DFT results

1. chalcopyrite copper indium diselenide, Sb substitutional on In, Sb doping level: 25%: SCAN calculated gap between filled and empty levels 0.000 eV
2. InAl7N8 (space group No. 8), neutral native N interstitial, 32-atom simulation cell: HSE06 calculated gap between filled and empty levels 2.004 eV, net spin moment of the cell 1 μB, largest spin moment on one atom 0.401 μB
3. ilmenite-type CuVO3 (space group R-3), Pb substituting for V, 1 in 8: r²SCAN+rVV10 calculated gap between filled and empty levels 0.000 eV
4. La2NbO5 (space group No. 87), neutral F at an interstitial site, 32-atom simulation cell: LDA calculated gap between filled and empty levels 0.000 eV
5. CrPO4F (space group No. 15), Cl substitutional on O (site 1 of 2), sublattice concentration 1/16: CAM-B3LYP calculated gap between filled and empty levels 3.419 eV, net spin moment of the cell 9 μB, largest spin moment on one atom 2.497 μB
6. chalcopyrite CuTlS2, neutral missing S atom, 32-atom simulation cell: r²SCAN+D3(BJ) calculated gap between filled and empty levels 0.000 eV
7. YInAl2N4 (space group No. 82), neutral missing Y atom, 40-atom simulation cell: HSE06 calculated gap between filled and empty levels 0.822 eV, net spin moment of the cell 3 μB, largest spin moment on one atom 0.471 μB
8. trigonal selenium, substitutional Cu impurity, Cu doping level: 5.56%: rVV10 calculated gap between filled and empty levels 0.000 eV
9. fergusonite yttrium orthovanadate, W substitutional on Y, sublattice concentration 1/4: HSE06 calculated gap between filled and empty levels 0.565 eV, net spin moment of the cell 3 μB, largest spin moment on one atom 0.997 μB
10. LaTaN2O (space group No. 26), C substitutional on N (4-fold site), sublattice concentration 1/16: evGW0@r²SCAN calculated gap between filled and empty levels 0.747 eV
11. hexagonal chromium disilicide, neutral missing Si atom, 27-atom simulation cell: PBE0 calculated gap between filled and empty levels 0.000 eV, net spin moment of the cell 4 μB, largest spin moment on one atom 0.961 μB
12. Mg2PN3 (space group No. 36), Ir substitutional on Mg, sublattice concentration 1/12: LDA calculated gap between filled and empty levels 0.389 eV
13. Pb5SnS4Se2 (space group No. 6), neutral missing Se atom (next to 6 Pb), 24-atom simulation cell: vdW-DF3-opt2 calculated gap between filled and empty levels 0.000 eV
14. RbNaPtAs2 (space group C2/c), neutral As interstitial, 30-atom cell: r²SCAN calculated gap between filled and empty levels 0.000 eV
15. tribarium silicate (space group No. 140), Co substitutional on Si, sublattice concentration 1/4: HSE06 calculated gap between filled and empty levels 2.229 eV, net spin moment of the cell 5 μB, largest spin moment on one atom 3.150 μB
16. CdO (space group P3m1), In substituting for Cd (site 2 of 6), 1 in 24: vdW-DF calculated gap between filled and empty levels 0.000 eV
17. Zr3Ti2S10 (space group P-1), Sb substituting for S (site 2 of 5), 1 in 20: HSE06+D3(BJ) calculated gap between filled and empty levels 0.000 eV
18. sodium hexafluoroiridate(IV) (space group No. 162): HISS calculated gap between filled and empty levels 3.272 eV, largest spin moment on one atom 0.667 μB
19. Ag2HgSnS2Te2 (space group No. 5), Tl substitutional on Hg, sublattice concentration 1/4: HSE06 calculated gap between filled and empty levels 0.000 eV
20. h-gallium telluride, Sc substitutional on Te, sublattice concentration 1/16: OFR2 calculated gap between filled and empty levels 0.000 eV
21. In4GaB2As7 (space group No. 44), Ge substitutional on In (site 2 of 2), sublattice concentration 1/8: HSE06 calculated gap between filled and empty levels 0.000 eV
22. BaV3O8 (space group No. 11): HSE06 calculated gap between filled and empty levels 2.799 eV, largest spin moment on one atom 0.763 μB
23. MgHgZn2Te4 (space group No. 160), Al substitutional on Zn (site 2 of 2), sublattice concentration 1/8: HSE06 calculated gap between filled and empty levels 0.000 eV
24. SrP3 (space group C2/m), Te substituting for P (site 4 of 4), 1 in 24: r²SCAN calculated gap between filled and empty levels 0.000 eV